Computed values

According to PBE, hexagonal Zr$_6$CoAlSb (space group P-62c, #190) (remark: doubtful: it includes the strain energy of another functional's geometry) has an energy relative to the P-6 ordering of 2.214 meV atom⁻¹.
According to revPBE, CrNbVN3 (space group P-62c) (remark: doubtful: it includes the strain energy of another functional's geometry) has an energy relative to the P-6 ordering of -4.494 meV atom⁻¹.